DFT results

PdPtBi (C2/m) / r²SCAN / reflectivity at 450 nm 54 % / reflectivity at 550 nm 59 % / reflectivity at 633 nm 63 % / reflectivity at 650 nm 64 %
BaRh₄Si₄ (I4/m) / r²SCAN / reflectivity at 450 nm 47 % / reflectivity at 550 nm 51 % / reflectivity at 633 nm 54 % / reflectivity at 650 nm 54 %
SrMg₂In₄Al (R3̄m) / r²SCAN / reflectivity at 450 nm 76 % / reflectivity at 550 nm 79 % / reflectivity at 633 nm 79 % / reflectivity at 650 nm 78 %
W₂Al₅ (P4/mbm) / r²SCAN / reflectivity at 450 nm 46 % / reflectivity at 550 nm 52 % / reflectivity at 633 nm 56 % / reflectivity at 650 nm 56 %
Ca2La6CoRu (Fm-3m) / r²SCAN / reflectivity at 450 nm 53 % / reflectivity at 550 nm 52 % / reflectivity at 633 nm 50 % / reflectivity at 650 nm 51 %
Hf₂Ni₂Ag (P4/mbm) / r²SCAN / reflectivity at 450 nm 46 % / reflectivity at 550 nm 49 % / reflectivity at 633 nm 52 % / reflectivity at 650 nm 52 %
SrPt₄Si₄ (I422) / r²SCAN / reflectivity at 450 nm 50 % / reflectivity at 550 nm 42 % / reflectivity at 633 nm 37 % / reflectivity at 650 nm 37 %
B2 TiCu (Pm3̄m) / r²SCAN / reflectivity at 450 nm 42 % / reflectivity at 550 nm 49 % / reflectivity at 633 nm 46 % / reflectivity at 650 nm 46 %